According to QSGW, GaIn3P2As2 [Cmm2] has a calculated band gap of 1.22 eV.